LDA on r2SCAN+rVV10 geometries run on free-standing HfO2 slab (parent phase: polar orthorhombic Pca21, orientation: (100), cation layers: 6), c is the polar axis, 1×2 cell, bare, 1 Nb substituting Hf plus 1 N substituting O per 51 Å² cell, in the second cation layer (remark: the same calculation in r2SCAN+rVV10 missed its lab check; the doped film is only metastable; the doped film is only metastable with the dopants in the middle) finished: segregation energy from the film center, negative if favorable = -0.165 eV per Nb